First-principles data

Task: estimate the DFT (r2SCAN) result for Rh6ScGe4 in P-6m2, No. 187.
Answer: DOS(EF) 0.36 per eV per atom

Task: estimate the DFT (r2SCAN) result for V2CAs in P63/mmc.
Answer: DOS(EF) 0.59 per eV per atom

Q: What does DFT (r2SCAN) give for Sc4SiSe3 in P2/c, No. 13?
A: The EFG tensor eigenvalue Vzz for Si is 0.46 ×10²¹ V/m² and the silicon electric field gradient (EFG) asymmetry parameter is 0.14.

Q: What does r2SCAN+rVV10 give for BiCa2Cs2As in P4mm, No. 99?
A: The distance to the convex hull is 14 meV atom⁻¹, the atomization energy per atom is 2.92 eV per atom, the density is 4.33 g/cm³ and the formation energy per atom including spin-orbit coupling is -0.979 eV per atom.

Q: What does DFT (r2SCAN) give for Sn3Ag8 in C2/m, No. 12?
A: The Fermi-level density of states g(EF) in the presence of SOC is 0.32 per eV per atom.

Task: estimate the r2SCAN+U result for CeBaCl4 in C2/c, No. 15.
Answer: formation energy from the elements -2.70 eV per atom

Task: estimate the DFT (r2SCAN) result for Pd4Y3Si4 in Immm, No. 71.
Answer: DOS(EF) 0.56 per eV per atom

Task: estimate the DFT (r2SCAN) result for InAuPtPd in Pmmm, No. 47.
Answer: Fermi-level density of states g(EF) in the presence of SOC 0.17 per eV per atom